Calculated properties

Formula; Symmetry; System; Method; Remark; Result
In₅Ga₂PSb₆; R3m; ε_biax = +2% in the (0001) plane; vdW-DF2; -; volume 37 Å³ per atom
CdBeSSe; R3m; -; PET-OMat-S (machine-learned potential); -; "shear modulus (Hill average) 21.40 GPa; Young's modulus (Hill average) 57.20 GPa; elastic constant C11 81.20 GPa; elastic constant C12 40.16 GPa; elastic constant C13 38.67 GPa; elastic constant C33 141.8 GPa"
TiRu₅CoAl₅; I-4m2; -; PET-OMat-S (machine-learned potential); -; energy of formation -0.7 eV per atom
In₄Ga₃P₅As₂; R3m; -; PBEsol; -; energy of formation 0.0 eV per atom
Ag₂ZnSnS₄; I-42m; under an applied pressure of 1.5 GPa; vdW-DF2; -; volume 25 Å³ per atom
HfNbZr₂Ti₄As₄; Amm2; -; optB88-vdW; doubtful: it includes the strain energy of another functional's geometry; energy of formation -0.9 eV per atom
SrEuGa₈; C2/m; -; PBEsol; -; "density of states within about 0.2 eV of the Fermi level 0.352 states/eV per atom; spin polarisation near the Fermi level 40.18 %; largest spin moment on one atom 6.557 μB"
monoclinic fergusonite LuNbO₄; -; ε_biax = +4.5% in the (001) plane; PBEsol; doubtful; extinction coefficient at 193 nm 0.937